DFT results

Calculations on CuAl3As2Se2 (P-4m2, #115) with r2SCAN yield a crystallographic density D_x of 4.221 g/cc, an average nearest-neighbor distance of 2.431 angstrom, a cell length a of 3.973 angstrom, a length of lattice vector c of 11.27 angstrom and an average Al-site bond length (4 nearest neighbors) of 2.442 angstrom.
Calculations on ordered Mg0.2Cd0.8Se (I-4m2, #119) with r2SCAN yield a crystallographic density D_x of 5.095 g/cc, an average nearest-neighbor distance of 2.632 angstrom, a cell length a of 4.316 angstrom, a length of lattice vector c of 30.40 angstrom and an average Se-site bond length (4 nearest neighbors) of 2.640 angstrom.
Calculations on Sr2CdTeO6 (Fm-3m, #225) with HSE06 yield a crystallographic density D_x of 6.102 g/cc, an average nearest-neighbor distance of 2.134 angstrom, a cell length a of 8.226 angstrom and an average Sr-site bond length (12 nearest neighbors) of 2.912 angstrom.
Calculations on Ta2Co3Ru3 (Fmmm, #69) with r2SCAN yield a crystallographic density D_x of 13.25 g/cc, an average nearest-neighbor distance of 2.648 angstrom, a cell length a of 7.474 angstrom, a b lattice parameter of 7.506 angstrom, a length of lattice vector c of 7.521 angstrom and a mean Co–neighbor distance (12 nearest neighbors) of 2.652 angstrom.